A substitutional Nb impurity at the Sc site in ScAg2Sb in P4/mmm (1/8 substitution) was studied in r2SCAN, where its average DOS within approximately ±0.4 eV of the Fermi level equals 0.330 states/eV per atom. a (10-10)-oriented TiMn2O6 surface in P-31m (thickness t = 16.5 Å) was studied in r²SCAN+rVV10 (remark: not the ground state; doubtful: it includes the strain energy of another functional's geometry), where its surface formation energy equals 2.3 J m⁻². Within LDA, InSnVBr6 in P312 is found to have a maximum spin magnetic moment on a single atom of 2.417 μB. Within HSE06, a substitutional Cd impurity at the In site (site 2 of 2) in TlIn4I5 in C2/m (1/12 substitution) (remark: doubtful: it includes the strain energy of another functional's geometry) is found to have a substitution energy of 0.9 eV. Within WC, Ta4V5WC5 in P3m1 is found to have an average DOS within approximately ±0.4 eV of the Fermi level of 0.463 states/eV per atom. Within rVV10, a freestanding sheet of In2Po5 in C2/m (N = 2 layers) is found to have a directionally averaged hole effective mass (harmonic mean) of 0.448 m₀. Within r2SCAN, Y4GeBiSe2 in P2/m is found to have an a-axis length of 7.253 angstrom, a length of lattice vector b of 4.210 angstrom and a unit-cell edge length c of 7.355 angstrom. Within r2SCAN, a substitutional In impurity at the vanadium site in VS in P-6m2 (1/18 substitution) is found to have a substitution energy of 4.2 eV. A substitutional W impurity at the Ta site in HfTaSe in P4/nmm (1/8 substitution) was studied in optB86b-vdW (remark: doubtful: it includes the strain energy of another functional's geometry), where its substitution energy equals 0.2 eV. Sc5Fe in C2/m was studied in vdW-DF-C09 (remark: doubtful: it includes the strain energy of another functional's geometry), where its formation energy equals 0.0 eV per atom. A substitutional Au impurity at the Mo site in Mo2GaC MAX phase in P63/mmc (1/16 substitution) was studied in PBEsol, where its average DOS within approximately ±0.4 eV of the Fermi level equals 0.541 states/eV per atom. In4AlAs2Sb3 in Imm2 was studied in PBEsol, where its bulk elastic modulus equals 49 GPa. Cl substituting for S (next to 4 Cd) in Cd5HgS6 in P2 (1 in 12) was studied in SG4, where its substitution energy equals 0.4 eV. Neutral antisite As on the Al sublattice (site 1 of 2) in Ga4Al2PAs5 in P1 (24-atom supercell) was studied in DD-RSH-CAM, where its theoretical maximum bandgap in the neighbourhood of the Fermi energy equals 0.395 eV and its theoretical HOMO-LUMO energy gap ΔEHL equals 0.395 eV. Within EAM (force field), ZrTiFe2 in P4/mmm is found to have a c44 of 88.08 GPa, a Poisson's ratio (Voigt–Reuss–Hill average) of 0.327, a longitudinal wave velocity of the polycrystalline aggregate of 5.504 km/s, a speed of sound (shear waves, polycrystal) of 2.792 km/s and a Debye temperature from elastic constants of 379.7 K. Within LDA, a (001)-oriented TaV2N surface in C2/m (thickness t = 11.3 Å) is found to have a theoretical energy band gap of 0.0 eV. The (10-10) surface of Ti2NbRu6Al3 in P-3m1 (3.7 Å film) was studied in optPBE-vdW (remark: doubtful: it includes the strain energy of another functional's geometry), where its surface formation energy equals 2.7 J m⁻². Within rev-vdW-DF2, the (010) surface of Sr3Zn3Ga in P-1 (11.1 Å film) (remark: doubtful: it includes the strain energy of another functional's geometry) is found to have a surface formation energy of 0.5 J m⁻². Within r2SCAN, a (311)-oriented Si-I surface (6.6 Å thick hydrogen-passivated film) is found to have an excess energy per unit surface area vs. the bulk and free H2 molecules of 0.379 J m⁻². Within r²SCAN+rVV10, a substitutional Te impurity at the Al site in MgAl2O4 in I41/amd (1/8 substitution) is found to have a total magnetic moment per cell of 1 μB and a maximum spin magnetic moment on a single atom of 0.376 μB. HgIn2PbBr4 in C2/m was studied in MS2, where its directionally averaged hole effective mass (harmonic mean) equals 0.614 m₀. Within r2SCAN, a (110)-oriented Al2SSe2 surface in Imm2 (thickness t = 10.8 Å) is found to have an ionization potential (IP) of 6.6 eV. A neutral Bi interstitial in Sr4Bi2O in P21/m (28-atom supercell) was studied in LDA (remark: doubtful), where its total magnetic moment per cell equals 0.363 μB and its maximum spin magnetic moment on a single atom equals 0.075 μB. Within r2SCAN, I substituting for Se (site 1 of 8) in a sheet of HfTa2TiSe8 (1 in 32) is found to have a substitution energy of 0.0 eV. Within PET-OMAD-S (machine-learned potential), Zr3NbAl2C2 in P3m1 is found to have a lowest Γ-point phonon frequency excluding acoustic modes (imaginary reported as negative) of 69.21 1/cm. Within MS-B86bl, a neutral vacancy on the As sublattice (site 1 of 3) in TeAs2 in P-3m1 (63-atom supercell) (remark: doubtful) is found to have a total magnetic moment per cell of 0.435 μB and a maximum spin magnetic moment on a single atom of 0.015 μB. Mg2Zn2SiGeO8 in Cm was studied in r2SCAN, where its calculated density equals 4.238 g/cc, its average nearest-neighbor distance equals 1.772 angstrom, its a-axis length equals 10.31 angstrom, its length of lattice vector b equals 6.015 angstrom, its unit-cell edge length c equals 6.899 angstrom and its cell angle beta (conventional cell) equals 131.6 °. Within BEEF-vdW, a neutral S interstitial in Li2SnS3 in C2/c (24-atom cell, μi = μi(pure element)) (remark: doubtful: it includes the strain energy of another functional's geometry) is found to have an E_form of 1.2 eV. Cl substituting for Br (4-fold site) in CsPbBr3 in Cmcm (1 in 18) was studied in DD-r²SCANH, where its theoretical maximum bandgap in the neighbourhood of the Fermi energy equals 4.766 eV and its theoretical HOMO-LUMO energy gap ΔEHL equals 4.766 eV. A neutral Fe-on-Ni antisite (next to 4 Co, 4 Ni and 4 Pd) in FeCo2PdNi4 in P-4m2 (32-atom cell, from the pure elements) was studied in r²SCAN+rVV10, where its E_form equals -0.3 eV. A substitutional P impurity at the O site (site 3 of 4) in Cu2SO5 in C2/m (1/20 substitution) was studied in r2SCAN, where its a-axis length equals 9.833 angstrom, its length of lattice vector b equals 6.204 angstrom, its unit-cell edge length c equals 7.688 angstrom, its average distance from the dopant atom to the nearest neighboring atom equals 1.611 angstrom and its change in average atomic volume equals 6.589 %. Hf6O in P-31m was studied in r2SCAN, where its average DOS within approximately ±0.4 eV of the Fermi level equals 0.568 states/eV per atom.